DFT results

CuAg in I41/amd
functional: LDA
remark: without LO-TO splitting
highest-frequency Γ mode without LO–TO splitting: 235 cm-1

Pb3MgSnTe5 in R3m
functional: rev-vdW-DF2
mean atomic volume: 33.8 Å3/atom

In5N4 in R-3m
functional: r²SCAN+D3(BJ)
mean atomic volume: 13.9 Å3/atom

As3F4O4Sb in P1
functional: r²SCAN+D3(BJ)
hole eff. mass (directional harmonic avg.): 1.734 mₑ
modulus of rigidity (Hill average): 9.94 GPa
Young's modulus E in the Hill approximation: 23.52 GPa
maximum phonon frequency at Γ (simulation cell): 791.4 cm-1
Hill-averaged Poisson ratio: 0.183

AlAs4Ga4InP2 in C222
functional: HSEsol
bulk modulus B_0: 80 GPa

BCaIr3 in Pm-3m
functional: SevenNet-l3i5 (machine-learned potential)
wavenumber of the lowest-lying optical phonon at the Brillouin zone centre (negative if imaginary): -71.20 cm-1

AlAs7Ga7P in R3m
functional: PBEsol
m_e*: 0.04 mₑ

GaNi3 in I4/mmm
functional: PBEsol
ρ_0λ within the basal plane: 10.05 10⁻¹⁶ Ω m²
ρ_0 × λ (∥ c): 6.077 10⁻¹⁶ Ω m²